First-principles data

Within DFT (r2SCAN), Si: silicon with 1 As and 1 B added, and 1 Si removed, in charge state +1, structure 530ccc is found to have an energy from the start of -0.98 eV.